Calculated properties

SiOCH model surface of methylated a-SiO2 (2.8 Si-CH3/nm², 1.4 OH/nm²), reaction [C2H3O2]* + CoCp(CO)2 → [C2H3O2]Co(C5H5)(CO)* + CO (CoCp(CO)2 = dicarbonyl(cyclopentadienyl)cobalt) at a full inhibitor layer of acetic acid (bound by AcOH + OH* → C2H3O2* + H2O; 0.7 per nm²), 1.45 nm² cell, gas at 10 Pa | transition-state theory on optB88-vdW//r2SCAN+rVV10 (remark: not checked against measurements; one patch of a glass that a learned potential made; the slab may have a lower form; with estimated vibrations) | common logarithm of the forward reaction rate coefficient (per second, from the adsorbed state) at 250 °C: -8.6
bare Cu(111) surface, reaction Hf(NMe2)4 → Hf(NMe2)3* + NMe2* (Hf(NMe2)4 = tetrakis(dimethylamido)hafnium) at a full inhibitor layer of butanoic acid (bound by nPrCOOH → C4H7O2* + ½ H2; 6.1 per nm²), less one molecule per cell,, 1.48 nm² cell, gas at 10 Pa | transition-state theory on rev-vdW-DF2//r2SCAN+rVV10 (remark: not checked against measurements; a higher saddle may lie on the way; a surface atom is drawn up, over an unknown barrier; an unconfirmed saddle; the inhibitors move aside, over an unknown barrier; the product can fall back, so it assumes a further step that takes 1 s; with estimated vibrations) | log10 of net reaction events per site per second at 150 °C, disregarding competing reactions: -46.8 | log10 of net reaction events per site per second at 250 °C, disregarding competing reactions: -41.4 | log10 of net reaction events per site per second at 350 °C, disregarding competing reactions: -37.7
OH-terminated amorphous HfO2 (6.7 OH nm⁻²), reaction O-H* + Hf(NMe2)4 → O-Hf(NMe2)3* + HNMe2 (Hf(NMe2)4 = tetrakis(dimethylamido)hafnium) at a full inhibitor layer of benzotriazole (bound by benzotriazole + OH* → C6H4N3* + H2O; 4.2 per nm²), less one molecule per cell,, 1.19 nm² cell, gas at 10 Pa | transition-state theory on rev-vdW-DF2//r2SCAN+rVV10 (remark: not checked against measurements; a lower path may exist; a surface atom is drawn up, over an unknown barrier; an unconfirmed saddle; one patch of a glass that a learned potential made; with estimated vibrations) | common logarithm of the forward reaction rate coefficient (per second, from the adsorbed state) at 250 °C: -12.3
hydroxylated wurtzite ZnO(0001), with 5.6 bridging OH per nm², reaction Ru(EtCp)2 → Ru(EtCp)* + EtCp* (Ru(EtCp)2 = bis(ethylcyclopentadienyl)ruthenium) at a full inhibitor layer of aniline (bound by aniline + OH* → C6H6N* + H2O; 4.9 per nm²), less one molecule per cell,, 1.44 nm² cell, gas at 10 Pa | transition-state theory on optB88-vdW//r2SCAN+rVV10 (remark: not checked against measurements; a structure isn't fully relaxed; a surface atom is drawn up, over an unknown barrier; from a constrained structure, not a true saddle; the final products' energy is unknown; the polar slab has an unscreened field; with estimated vibrations) | log10 of net reaction events per site per second at 150 °C, disregarding competing reactions: -93.9 | log10 of net reaction events per site per second at 250 °C, disregarding competing reactions: -76.1 | log10 of net reaction events per site per second at 350 °C, disregarding competing reactions: -64.0
TiN (100), bare, reaction [C5H8N]* + Ru(tmm)(CO)3 → [C5H8N]Ru(tmm)(CO)2* + CO (Ru(tmm)(CO)3 = tricarbonyl(trimethylenemethane)ruthenium) at a full inhibitor layer of pentanenitrile (bound by BuCN → C5H8N* + ½ H2; 2.8 per nm²), 1.78 nm² cell, gas at 10 Pa | transition-state theory on optB88-vdW//r2SCAN+rVV10 (remark: not checked against measurements; its electronic state is in doubt; with estimated vibrations) | log10 of net reaction events per site per second at 150 °C, disregarding competing reactions: -12.0 | log10 of net reaction events per site per second at 250 °C, disregarding competing reactions: -10.1 | log10 of net reaction events per site per second at 350 °C, disregarding competing reactions: -8.9
Si(110), with one H on each top Si atom, reaction MoOCl4 → MoOCl3* + Cl* (opening one of the surface's Si-Si bonds), 1.25 nm² cell | optB88-vdW//r2SCAN+rVV10 (remark: not checked against measurements; a structure isn't fully relaxed; the path runs on past a lower product) | reaction energy before product desorption, relative to the separated reactants: 0.32 eV
bare W(110) surface, AlCl3 adsorbed on a full inhibitor layer of butanethiol (bound by BuSH → C4H9S* + ½ H2; 6.1 per nm²), 1.48 nm² cell, gas at 10 Pa | transition-state theory on optB88-vdW//r2SCAN+rVV10 (remark: not checked against measurements; with estimated vibrations) | log₁₀ of the equilibrium fractional surface coverage of the undissociated molecule at 250 °C, reactions excluded: -8.2
bare Ru(0001) surface, reaction Ru(acac)3 → Ru(acac)2* + acac* (Ru(acac)3 = tris(acetylacetonato)ruthenium) at a full inhibitor layer of (dimethylamino)trimethylsilane (bound by SiMe3(NMe2) → SiC5H14N* + ½ H2; 1.9 per nm²), less one molecule per cell,, 1.57 nm² cell, gas at 10 Pa | transition-state theory on optB88-vdW//r2SCAN+rVV10 (remark: not checked against measurements; with estimated vibrations) | Arrhenius activation energy of the reaction from the adsorbed state at 250 °C: 0.41 eV | common logarithm of the forward reaction rate coefficient (per second, from the adsorbed state) at 250 °C: 9.1 | log10 of the reverse rate constant in s⁻¹ at 250 °C: -1.5 | log10 of the forward rate per site in s⁻¹ at 250 °C, ignoring the reverse reaction: 1.6
bare Mo(110) surface, Si(NCO)4 adsorbed on a full inhibitor layer of aniline (bound by aniline → C6H6N* + ½ H2; 2.6 per nm²), 1.54 nm² cell | transition-state theory on optB88-vdW//r2SCAN+rVV10 (remark: not checked against measurements; with estimated vibrations) | Arrhenius activation energy of molecular desorption at 250 °C: 0.74 eV | base-10 logarithm of the rate constant for desorption of the intact molecule in s⁻¹ at 150 °C: 8.9 | base-10 logarithm of the rate constant for desorption of the intact molecule in s⁻¹ at 250 °C: 10.6 | base-10 logarithm of the rate constant for desorption of the intact molecule in s⁻¹ at 350 °C: 11.7
OH-terminated amorphous Al2O3 (7.2 OH nm⁻²), MoCl5 adsorbed on a full inhibitor layer of octylphosphonic acid (bound by OctPO3H2 → OctPO3H2*; 4.5 per nm²), 1.11 nm² cell | optB88-vdW//r2SCAN+rVV10 (remark: not checked against measurements; one patch of a glass that a learned potential made; the reference layer relaxed to a lower form; the slab has a lower form) | adsorption energy of the intact molecule, negative when bound: -0.73 eV